Computed values

HSE06 gives W_Ge in argutite (GeO2) (charge +1, spin 1/2, about D2h symmetry, nucleus: O with 3 Ge at 1.87 to 1.92 Å, 3.46 Å from the atom with the most spin, mean of 4 alike) an isotropic part of the ¹⁷O hyperfine tensor of -5.81 MHz, a ¹⁷O anisotropic hfi parameter (A∥ − a)/2 of -1.01 MHz, a ¹⁷O nuclear quadrupole coupling e²Qq/h of 8.13 MHz, an EFG asymmetry parameter η of 0.08, a net spin within the atom's Voronoi cell of 0.006 electrons and a Ns↑ − Ns↓ in the atom's PAW sphere of 0.001 electrons.

HSE06 predicts that the (Y_Hf–F_O) defect complex in HfZrO4 in Pc (polar orthorhombic phase, Hf and Zr in alternate (001) planes, charge +1, spin 1/2, on the O site with 2 Hf and 1 Zr at a mean 2.11 Å, about C1 symmetry, nucleus: Y with 1 F at 2.20 Å and 6 O at 2.20 to 2.35 Å, part of the defect, 2.35 Å from the atom with the most spin) (remark: a lower, rearranged state exists; the isotropic part lacks core polarization) has a ⁸⁹Y Fermi contact coupling a_iso of 1.30 MHz and a ⁸⁹Y uniaxial hyperfine constant (A∥ − a_iso)/2 of -0.59 MHz.